Calculated properties

Crystal, Symmetry, System, Functional, Remark, Result, expt.
YPd₂Sn₂, P4/nmm, -, DFT-PBEsol, -, calculated energy band gap 0.00 eV, -
Hf₂TaIr₅, Pbam, -, DFT-r2SCAN, -, electronic DOS in a window of about ±0.4 eV centered on the Fermi energy 0.431 states/eV per atom; mixing energy relative to Hf₃Ir₅ and Ta₃Ir₅ in the Pbam structure -25.41 meV per atom, -
Hf₃Ta₂NbC₆, P1̄, "neutral antisite Nb on the Hf sublattice (site 1 of 2), 24 atoms per supercell", DFT-r2SCAN, -, electronic DOS in a window of about ±0.4 eV centered on the Fermi energy 0.274 states/eV per atom, -
VTiTaC₃, P3m1, "neutral O interstitial defect, 24 atoms per supercell", DFT-r2SCAN, -, maximum change in position of a host atom 0.286 Å, -
L12 TaRh₃, -, "vanadium dopant on a Ta site, sublattice concentration 1/8", DFT-r2SCAN, -, substitution energy 1.02 eV, -
Y₃PtGa₃, P1̄, "neutral antisite Pt on the Ga sublattice (next to 1 Ga and 3 Pt), 28 atoms per supercell", DFT-r2SCAN, -, electronic DOS in a window of about ±0.4 eV centered on the Fermi energy 0.602 states/eV per atom, -
Ru₂B₃, P6₃/mmc, "Sc dopant on a Ru site, sublattice concentration 1/16", DFT-PBEsol, -, substitution energy 1.30 eV, -
TiGe3O8, P2/m, "neutral Ge vacancy (site 2 of 2), 48-atom cell", DFT-r2SCAN, -, total spin magnetic moment of the cell 4 μ_B; highest spin magnetic moment among all atomic sites 0.684 μ_B, -
MgZnPb₄Sn₄Te₁₀, Pm, -, PET-OMAD-S (machine-learned potential), -, Debye temperature (elastic) 166.1 K, -
Ag₄B₄TeSSe₆, P1, -, DFT-PBEsol, -, electron band mass 0.31 mₑ, -
Ru₃PtAl₄, R3̄m, "neutral antisite Ru on the Al sublattice (8-fold site), relative to the pure elements, supercell of 32 atoms", DFT-r2SCAN, -, E_form 3.30 eV, -
Ti₄GaGe₇, C2, "neutral Ga monovacancy, relative to the pure elements, supercell of 48 atoms", DFT-r2SCAN, -, E_form 1.24 eV, -
MgCdI4, P2/m, -, DFT (LDA), -, bulk modulus K 23 GPa, -
IST, C2/m, "Cl dopant on a Te site, sublattice concentration 1/10", DFT-PBEsol, -, lattice constant a 7.468 Å; b lattice parameter 12.96 Å; lattice parameter c 4.330 Å; mean distance between the dopant and its 6 nearest neighbours 3.121 Å; relative change in volume per atom 0.022 %, -
Hf₂CrMn₃, R3̄m, -, DFT-PBEsol, -, electronic DOS in a window of about ±0.4 eV centered on the Fermi energy 1.018 states/eV per atom; DOS spin polarization near E_F 21.20 %; highest spin magnetic moment among all atomic sites 0.877 μ_B, -
rock-salt zinc oxide, Fm3̄m, "P dopant on an O site, sublattice concentration 1/27", DFT (LDA), -, total spin magnetic moment of the cell 0.940 μ_B; highest spin magnetic moment among all atomic sites 0.359 μ_B, -
KMgAgSe2, Cmme, -, DFT-HSE06, -, calculated largest energy gap near the Fermi level 2.686 eV; calculated E_gap (HOMO-LUMO) 2.686 eV, -
Sc3FeSi3, C2/m, "Co substituting for Fe, 1 in 6", AM05, doubtful: it includes the strain energy of another functional's geometry, substitution energy -0.35 eV, -
V8Al, I4/mmm, "(110) surface, 6.3 Å film", DFT-PBEsol, -, surface energy γ 3.00 J m⁻², -
Y₃GaN, Pm3̄m, "neutral Ga monovacancy, 40 atoms per supercell", optB88-vdW, -, electronic DOS in a window of about ±0.4 eV centered on the Fermi energy 0.587 states/eV per atom, -
CsRbAu2, Amm2, "(110) surface, 12.1 Å film", DFT-HSE06, -, calculated minimum direct band gap 0.924 eV, -
Au₂Sn₃, R3̄c, -, AM05, doubtful: it includes the strain energy of another functional's geometry, formation energy -0.01 eV per atom, -
CrAlSe₃, P2₁/m, "2D sheet, thickness 1 layer", TASK, -, E_vac − E_VBM 6.01 eV, -
α-PbO2-type germanium dioxide, -, "Pb dopant on a Ge site, sublattice concentration 1/8", DFT-HSE06, -, calculated largest energy gap near the Fermi level 3.280 eV; calculated E_gap (HOMO-LUMO) 3.280 eV, "undoped GeO2 (amorphous): optical gap 5.6 eV (absorption edge, fused glass)"
Hf₄AuSnN₂, P6̄m2, "neutral antisite Hf on the Au sublattice, relative to the pure elements, supercell of 32 atoms", DFT-r2SCAN, -, E_form 1.62 eV, -
RbMnVCl₆(112̄0), P312, 12.6 Å slab, DFT (LDA), -, electronic DOS in a window of about ±0.2 eV centered on the Fermi energy 0.598 states/eV per atom; DOS spin polarization near E_F 100 %; highest spin magnetic moment among all atomic sites 4.320 μ_B, -
HfSTe, -, "Br dopant on a S site in a sheet, 25% Br-doped", DFT-PBEsol, -, electronic DOS in a window of about ±0.4 eV centered on the Fermi energy 0.333 states/eV per atom, -
InSb₂Se, -, "neutral antisite Se on the In sublattice in a sheet, 36 atoms per supercell", BLYP, -, electronic DOS in a window of about ±0.4 eV centered on the Fermi energy 0.393 states/eV per atom, -
Ta₅Pd, P1̄, -, HSE12s, -, electronic DOS in a window of about ±0.4 eV centered on the Fermi energy 0.597 states/eV per atom, -
In₃Ga₂As₂Sb₃(100), I4̄m2, 8.7 Å slab, SOGGA, -, E_vac − E_VBM 4.43 eV, -
YHOS(010), P2₁/m, 7.7 Å slab, HISS, -, E_vac − E_VBM 5.99 eV, -
RhNiP, P31m, "S dopant on a P site (3-fold site), sublattice concentration 1/9", DFT-r2SCAN, -, substitution energy 1.03 eV, -